DFT results

[transition-state theory on rev-vdW-DF2//r2SCAN+rVV10] Mo(110) with 3.6 F per nm² on its terrace, etch step *MoF4 + *F → MoF5(g) (the Mo is an adatom, and takes F from the terrace), 1.12 nm² cell (remark: not checked against measurements; a higher saddle may lie on the way; its electronic state is in doubt; the products lie above the transition state): log10 of the rate constant for crossing the barrier (in s⁻¹) at 25 °C = -2.9, log10 of the rate constant for crossing the barrier (in s⁻¹) at 250 °C = 3.7, log10 of the rate constant for crossing the barrier (in s⁻¹) at 600 °C = 7.2
[transition-state theory on HSE06-D3(BJ)//r2SCAN+rVV10] (001)-(2×1) surface of Si, clean away from the reaction site, reaction AsHC(CH3)3* → AsH* + H* + CH2C(CH3)2(g) (β-hydride elimination; the group's β H atom goes to a surface Si atom that is two bonds from its site) at the two atoms of one dimer (Si-AsHC(CH3)3 and Si-H), 2.36 nm² surface cell (remark: not checked against measurements; a bare dimer is flat rather than buckled in some state): log10 of the rate constant in s⁻¹ at 400 °C = 2.3, log10 of the rate constant in s⁻¹ at 600 °C = 4.8, log10 of the rate constant in s⁻¹ at 800 °C = 6.4, log10 of the rate constant in s⁻¹ at 1000 °C = 7.5
[transition-state theory on HSE06-D3(BJ)//r2SCAN+rVV10] otherwise H-covered Si(001) with a (2×1) reconstruction, reaction GeH3* → GeH* + H2(g) (elimination from an adsorbed fragment; the group's H leaves with one of its own H atoms) at the two atoms of one dimer (Ge-GeH3 and Ge-H), 2.36 nm² surface cell (remark: not checked against measurements; a lower path may exist): log10 of the rate constant in s⁻¹ at 400 °C = -0.4, log10 of the rate constant in s⁻¹ at 600 °C = 2.8, log10 of the rate constant in s⁻¹ at 800 °C = 4.8, log10 of the rate constant in s⁻¹ at 1000 °C = 6.2
[transition-state theory on HSE06-D3(BJ)//r2SCAN+rVV10] silanol-terminated SiO2(101) in the α-cristobalite structure, αOH = 4.9 OH/nm² (single silanols only), reaction O-Mo(NtBu)2(NMe2)* + H2O → O-Mo(NtBu)2(OH)* + HNMe2 (co-reactant's ligand exchange; following O-H* + Mo(NtBu)2(NMe2)2 → O-Mo(NtBu)2(NMe2)* + HNMe2; the grafted Mo is bonded to one O of the surface), 1.63 nm² surface cell (remark: r2SCAN+rVV10 missed its lab check on barriers; the products lie above the transition state): log k (base 10, s⁻¹) referenced to the adsorbed state, T = 300 °C = 7.2, log k (base 10, s⁻¹) referenced to the adsorbed state, T = 400 °C = 7.9
[transition-state theory on r2SCAN+rVV10] Ge(100)-(2×1) with one OH and one H per dimer, all OH on the same side of the dimer row, reaction O-H* + GaMe3 → O-GaMe2* + CH4 (first ligand exchange), 1.28 nm² surface cell (remark: this method missed its lab check on barriers): log k (base 10, s⁻¹) referenced to the adsorbed state, T = 400 °C = 6.1
[transition-state theory on ωB97M-V//r2SCAN+rVV10 with a CCSD(T) cluster correction] beta-Si3N4 (0001) surface, 6.0 NH2/nm² + 6.0 NH/nm², reaction N-H* + AlEt3 → N-AlEt2* + C2H6 (first ligand exchange), 1.50 nm² surface cell (remark: r2SCAN+rVV10 missed its lab check on barriers): log k (base 10, s⁻¹) referenced to the adsorbed state, T = 100 °C = -4.4, log k (base 10, s⁻¹) referenced to the adsorbed state, T = 200 °C = -0.8, log k (base 10, s⁻¹) referenced to the adsorbed state, T = 300 °C = 1.6, log k (base 10, s⁻¹) referenced to the adsorbed state, T = 400 °C = 3.2
[transition-state theory on r2SCAN+rVV10] W(110) bearing 3.5 terrace F per nm², etch step *WF + *F → WF2(g) (the W is an adatom, and takes F from the terrace), 1.13 nm² surface cell (remark: not checked against measurements; the products lie above the transition state): log10 of the rate constant for crossing the barrier (in s⁻¹) at 25 °C = 0.9, log10 of the rate constant for crossing the barrier (in s⁻¹) at 250 °C = 6.0, log10 of the rate constant for crossing the barrier (in s⁻¹) at 600 °C = 8.7
[transition-state theory on rev-vdW-DF2//r2SCAN+rVV10] otherwise H-covered Si(001) with a (2×1) reconstruction, reaction Cl* + H* → HCl(g) (recombinative desorption) at the two atoms of one dimer (Si-Cl and C-H), 2.36 nm² surface cell (remark: r2SCAN+rVV10 missed its lab check on barriers; a lower path may exist; the products lie above the transition state): log10 of the rate constant in s⁻¹ at 400 °C = -5.2, log10 of the rate constant in s⁻¹ at 600 °C = -0.7, log10 of the rate constant in s⁻¹ at 800 °C = 2.1, log10 of the rate constant in s⁻¹ at 1000 °C = 4.0
[transition-state theory on r2SCAN+rVV10] hydrogen-covered silicon (001)-2×1 surface with a single subsurface tin atom immediately under the reacting site, reaction H* + H* → H2(g) (recombinative desorption) at the two atoms of one dimer (Si-H and Si-H), 2.36 nm² surface cell (remark: this method missed its lab check on barriers): log10 of the rate constant in s⁻¹ at 400 °C = -5.6, log10 of the rate constant in s⁻¹ at 600 °C = -1.2, log10 of the rate constant in s⁻¹ at 800 °C = 1.5, log10 of the rate constant in s⁻¹ at 1000 °C = 3.4
[transition-state theory on RPBE//r2SCAN+rVV10] adsorbate-free Ge(001)-(2×1), reaction Bi (adatom) + Ge (top layer) → Bi (top layer) + Ge (adatom) (an adatom's exchange into the top layer), 2.56 nm² surface cell (remark: not checked against measurements): log10 of the rate constant in s⁻¹ at 300 °C = 6.4, log10 of the rate constant in s⁻¹ at 400 °C = 7.4, log10 of the rate constant in s⁻¹ at 500 °C = 8.1
[transition-state theory on r2SCAN+rVV10] bare Ir(111), reaction F* + H* → HF (ligand's removal by adsorbed hydrogen; following HF → F* + H*), 1.02 nm² cell (remark: not checked against measurements): lg(k/s⁻¹), path start → TS, at 100 °C = 5.6, lg(k/s⁻¹), path start → TS, at 200 °C = 7.1, lg(k/s⁻¹), path start → TS, at 300 °C = 8.1, lg(k/s⁻¹), path start → TS, at 400 °C = 8.8
[transition-state theory on rev-vdW-DF2//r2SCAN+rVV10] a-InGaZnO4 with 6.9 OH/nm², reaction O-H* + O-ZnEt* → (O)2Zn* + C2H6 (later ligand exchange; following O-H* + ZnEt2 → O-ZnEt* + C2H6; the grafted Zn is bonded to two O of the surface), 1.16 nm² surface cell (remark: r2SCAN+rVV10 missed its lab check on barriers; a higher saddle may lie on the way; may be largely strain; one patch of a glass that a learned potential made): log10 of the rate constant in s⁻¹ at 100 °C = -8.3, log10 of the rate constant in s⁻¹ at 200 °C = -3.9, log10 of the rate constant in s⁻¹ at 300 °C = -1.0, log10 of the rate constant in s⁻¹ at 400 °C = 1.0
[transition-state theory on HSE06-D3(BJ)//r2SCAN+rVV10] clean (2×4)-reconstructed (001) surface of InP with mixed dimers, reaction GaCl3(g) → GaCl2* + Cl* (dissociative adsorption; GaCl2 goes to the P atom and Cl to the In atom) at the two atoms of one dimer (bare In and bare P), 2.77 nm² surface cell (remark: r2SCAN+rVV10 missed its lab check on barriers; the saddle may be that of another motion): log k (base 10, s⁻¹) referenced to the adsorbed state, T = 400 °C = 10.2, log k (base 10, s⁻¹) referenced to the adsorbed state, T = 550 °C = 10.7, log k (base 10, s⁻¹) referenced to the adsorbed state, T = 700 °C = 11.1
[transition-state theory on HSE06-D3(BJ)//r2SCAN+rVV10] hydroxylated α-Al2O3(0001), with 15.3 bridging OH per nm², reaction O-H* + HfI4 → O-HfI3* + HI (first ligand exchange), 1.37 nm² cell (remark: r2SCAN+rVV10 missed its lab check on barriers; a lower path may exist; a more strongly bound state lies off this path): log k (base 10, s⁻¹) referenced to the adsorbed state, T = 100 °C = -1.2, log k (base 10, s⁻¹) referenced to the adsorbed state, T = 200 °C = 1.9, log k (base 10, s⁻¹) referenced to the adsorbed state, T = 300 °C = 3.9, log k (base 10, s⁻¹) referenced to the adsorbed state, T = 400 °C = 5.4
[transition-state theory on ωB97M-V//r2SCAN+rVV10] hydroxylated HfO2 (monoclinic) (-111), 2.3 terminal + 2.3 bridging OH/nm^2, reaction O-H* + Hf(OiPr)4 → O-Hf(OiPr)3* + iPrOH (first ligand exchange), 1.31 nm² surface cell (remark: r2SCAN+rVV10 missed its lab check on barriers; the products lie above the transition state): log k (base 10, s⁻¹) referenced to the adsorbed state, T = 100 °C = 4.1, log k (base 10, s⁻¹) referenced to the adsorbed state, T = 200 °C = 5.9, log k (base 10, s⁻¹) referenced to the adsorbed state, T = 300 °C = 7.1, log k (base 10, s⁻¹) referenced to the adsorbed state, T = 400 °C = 8.0
[transition-state theory on RPBE//r2SCAN+rVV10] Nb(110) bearing 3.3 terrace F per nm², etch step *NbF2 + *F → NbF3(g) (the Nb is an adatom, and takes F from the terrace), 1.23 nm² surface cell (remark: not checked against measurements; the products lie above the transition state): log10 of the rate constant for crossing the barrier (in s⁻¹) at 25 °C = 2.5, log10 of the rate constant for crossing the barrier (in s⁻¹) at 250 °C = 7.1, log10 of the rate constant for crossing the barrier (in s⁻¹) at 600 °C = 9.5
[transition-state theory on rev-vdW-DF2//r2SCAN+rVV10] otherwise clean Ge(001)-2×1, with one P atom as the first atom's partner in its dimer, reaction H* + H* → H2(g) (recombinative desorption) at neighbouring atoms of two dimers in one row (Ge-H and Ge-H), 2.56 nm² cell (remark: r2SCAN+rVV10 missed its lab check on barriers): log10 of the rate constant in s⁻¹ at 300 °C = 2.3, log10 of the rate constant in s⁻¹ at 400 °C = 3.9, log10 of the rate constant in s⁻¹ at 500 °C = 5.2
[transition-state theory on r2SCAN+rVV10] clean ruthenium (0001) surface, reaction WCl5 → WCl4* + Cl* (dissociative adsorption), 1.01 nm² surface cell (remark: this method missed its lab check on barriers): log k (base 10, s⁻¹) referenced to the adsorbed state, T = 100 °C = 10.4, log k (base 10, s⁻¹) referenced to the adsorbed state, T = 200 °C = 10.9, log k (base 10, s⁻¹) referenced to the adsorbed state, T = 300 °C = 11.2, log k (base 10, s⁻¹) referenced to the adsorbed state, T = 400 °C = 11.5
[transition-state theory on HSE06-D3(BJ)//r2SCAN+rVV10] adsorbate-free Si0.75Ge0.25(001)-(2×1) with its in-plane lattice constrained to that of Si (−1.0%), reaction SiH4(g) → SiH3* + H* (dissociative adsorption) at the two atoms of one dimer (bare Si and bare Si), 2.36 nm² surface cell (remark: r2SCAN+rVV10 missed its lab check on barriers; one random arrangement of the alloy): log k (base 10, s⁻¹) referenced to the adsorbed state, T = 800 °C = 10.2, log k (base 10, s⁻¹) referenced to the adsorbed state, T = 1000 °C = 10.5
[transition-state theory on HSE06-D3(BJ)//r2SCAN+rVV10] hydroxylated anatase TiO2(001) with 4.7 terminal OH/nm², reaction OH* + aniline → NHPh* + H2O (surface group's replacement), 1.28 nm² surface cell (remark: not checked against measurements; the barrier may be largely the molecule's release from another site; the products lie above the transition state): log k (base 10, s⁻¹) referenced to the adsorbed state, T = 100 °C = -3.2, log k (base 10, s⁻¹) referenced to the adsorbed state, T = 200 °C = 0.2, log k (base 10, s⁻¹) referenced to the adsorbed state, T = 300 °C = 2.4, log k (base 10, s⁻¹) referenced to the adsorbed state, T = 400 °C = 4.0
[transition-state theory on r2SCAN+rVV10] AlN(10-10) surface terminated by one NH2 per top-layer Al and one H per top-layer N, reaction N-H* + N-Hf(NH2)3* → (N)2Hf(NH2)2* + NH3 (condensation; following N-H* + HfCl4 → N-HfCl3* + HCl and then N-HfCl3* + NH3 → N-HfCl2(NH2)* + HCl and then N-HfCl2(NH2)* + NH3 → N-HfCl(NH2)2* + HCl and then N-HfCl(NH2)2* + NH3 → N-Hf(NH2)3* + HCl; the grafted Hf is bonded to one NH and one NH2 of the surface), 0.93 nm² surface cell (remark: not checked against measurements; the products lie above the transition state): log10 of the rate constant in s⁻¹ at 100 °C = 6.9, log10 of the rate constant in s⁻¹ at 200 °C = 8.0, log10 of the rate constant in s⁻¹ at 300 °C = 8.7, log10 of the rate constant in s⁻¹ at 400 °C = 9.2
[transition-state theory on rev-vdW-DF2//r2SCAN+rVV10] clean (10-10)-oriented AlN surface, reaction Zn (adatom) + Al (top layer) → Zn (top layer) + Al (adatom) (an adatom's exchange into the top layer), 1.23 nm² surface cell (remark: not checked against measurements): log10 of the rate constant in s⁻¹ at 1100 °C = 4.7, log10 of the rate constant in s⁻¹ at 1350 °C = 6.0, log10 of the rate constant in s⁻¹ at 1600 °C = 6.9
[transition-state theory on RPBE//r2SCAN+rVV10] IrO2 (110) surface, no adsorbates, etch step Cl2(g) → 2 Cl (each on 1 Ir) (Cl2 breaking its Cl-Cl bond), 1.20 nm² surface cell (remark: not checked against measurements; the saddle may be that of another motion): common logarithm of the elementary-step rate constant in s⁻¹ at 25 °C, referenced to the adsorbed state = 10.9, common logarithm of the elementary-step rate constant in s⁻¹ at 250 °C, referenced to the adsorbed state = 11.5, common logarithm of the elementary-step rate constant in s⁻¹ at 600 °C, referenced to the adsorbed state = 11.8
[transition-state theory on r2SCAN+rVV10] Cu(111) bearing 1.1 terrace F per nm², etch step *CuF + *F → CuF2(g) (the Cu is an adatom, and takes F from the terrace), 0.88 nm² surface cell (remark: not checked against measurements; a higher saddle may lie on the way; the products lie above the transition state): log10 of the rate constant for crossing the barrier (in s⁻¹) at 25 °C = 8.5, log10 of the rate constant for crossing the barrier (in s⁻¹) at 250 °C = 10.4, log10 of the rate constant for crossing the barrier (in s⁻¹) at 600 °C = 11.4
[transition-state theory on HSE06-D3(BJ)//r2SCAN+rVV10] adsorbate-free Ge(001)-(2×1), reaction Ga (adatom) + Ge (top layer) → Ga (top layer) + Ge (adatom) (an adatom's exchange into the top layer), 2.56 nm² surface cell (remark: not checked against measurements): log10 of the rate constant in s⁻¹ at 300 °C = 4.7, log10 of the rate constant in s⁻¹ at 400 °C = 5.9, log10 of the rate constant in s⁻¹ at 500 °C = 6.8
[transition-state theory on r2SCAN+rVV10] β-Ga2O3(010), hydroxylated, terminal OH 5.8 nm⁻², bridging OH 5.8 nm⁻², reaction O-H* + (O)2GaEt* → (O)3Ga* + C2H6 (later ligand exchange; following O-H* + GaEt3 → O-GaEt2* + C2H6 and then O-H* + O-GaEt2* → (O)2GaEt* + C2H6; the grafted Ga is bonded to two O and two OH of the surface), 1.37 nm² surface cell (remark: this method missed its lab check on barriers): log10 of the rate constant in s⁻¹ at 100 °C = -6.1, log10 of the rate constant in s⁻¹ at 200 °C = -2.1, log10 of the rate constant in s⁻¹ at 300 °C = 0.6, log10 of the rate constant in s⁻¹ at 400 °C = 2.4
[transition-state theory on rev-vdW-DF2//r2SCAN+rVV10] clean (110)-oriented GaP surface, reaction Si (adatom) + Ga (top layer) → Si (top layer) + Ga (adatom) (an adatom's exchange into the top layer), 1.25 nm² surface cell (remark: not checked against measurements): log10 of the rate constant in s⁻¹ at 400 °C = 9.2, log10 of the rate constant in s⁻¹ at 550 °C = 9.9, log10 of the rate constant in s⁻¹ at 700 °C = 10.3
[transition-state theory on r2SCAN+rVV10] clean Si(001)-2×1 at an in-plane strain of −1.5%, reaction Al (second layer) + Si (top layer) → Al (top layer) + Si (second layer) (direct exchange between the top two layers; the two bonded atoms swap places directly, with no adatom or vacancy to help), 2.29 nm² surface cell (remark: not checked against measurements; the reference surface relaxed to a lower form): log10 of the rate constant in s⁻¹ at 400 °C = 3.7, log10 of the rate constant in s⁻¹ at 600 °C = 6.0, log10 of the rate constant in s⁻¹ at 800 °C = 7.5, log10 of the rate constant in s⁻¹ at 1000 °C = 8.4
[transition-state theory on RPBE//r2SCAN+rVV10] H-terminated GaN(0001), reaction H* + H* → H2(g) (recombinative desorption) at two neighbouring top atoms (Al-H and Ga-H), θ_H = 0.75 ML, cell area 1.05 nm² (remark: r2SCAN+rVV10 missed its lab check on barriers; the products lie above the transition state): log10 of the rate constant in s⁻¹ at 700 °C = 4.5, log10 of the rate constant in s⁻¹ at 900 °C = 6.1, log10 of the rate constant in s⁻¹ at 1100 °C = 7.2